First-principles data

* F3 In1 V1 in No. 12: r2SCAN+U+rVV10 shifted to the HSE06 gap long-wavelength limit of the optical refractive index n∞ 1.97, electronic dielectric constant 3.87, refractive index n (λ = 589 nm) 2.24, long-wavelength Δn 0.242, Δn(589 nm) 0.447, photon energy at which the direct absorption coefficient reaches 1 μm⁻¹ 2.06 eV
* Na1 O2 Tl1 in No. 166: r²SCAN in-plane (ab) electron effective mass 0.26 m0, effective mass of electrons along the crystallographic c axis 0.29 m0
* In1 Ni1 Sc1 in No. 189: r²SCAN bulk resistivity times mean free path along the axis where the product is largest 21.7 ×10⁻¹⁶ Ω m²
* La6 P2 Se1 Te3 in No. 12: r2SCAN+rVV10 density of states at the Fermi level with spin-orbit coupling 0.39 per eV per atom
* Mn1 Pd3 Sn1 in No. 15: r²SCAN mean Bader effective charge QB of Mn 0.92 e, mean Bader effective charge QB of Pd -0.52 e, mean Bader effective charge QB of Sn 0.64 e
* Fe4 Sb4 Ti5 in No. 160: r²SCAN net magnetization 0.0 Bohr magnetons per atom
* YRuSb2 in P4/nmm: r²SCAN density of states at the Fermi level with spin-orbit coupling 0.32 per eV per atom
* Al1 La2 Ni4 Si3 in No. 115: r²SCAN unscreened free-carrier plasma energy ħω_p 3.89 eV, lowest unscreened intraband plasma energy over electric-field directions 2.41 eV, ħω of the lowest plasmon 15.06 eV, solar-weighted absorptance of an optically thick sample 43 %, luminous transmittance T_lum for a 10 nm thin film 33 %, spectral extent of optical hyperbolicity 0.00 eV
* La4 Pt1 Rh3 in No. 25: r²SCAN number of 5d electrons per platinum atom in filled states 8.9, DOS-weighted average of E − EF over occupied Pt 5d states -3.54 eV
* Al5 Ba3 In1 Sr2 in No. 187: r²SCAN In magnetic moment 0.18 μ_B
* Br1 Cl3 H2 U2 in No. 156: r2SCAN+rVV10 n-type DOS effective mass 10 m0, conduction band effective density of states Nc at 300 K 8.4e+20 cm^-3, E(next same-spin CB) − E(lowest CB) 0.00 eV, effective mass (holes) 18 m0, density of states effective mass of holes 13 m0, effective density of states in the valence band at 300 K 1.1e+21 cm^-3
* La5Al2As in I4/mcm: r²SCAN DOS at the Fermi level 0.88 per eV per atom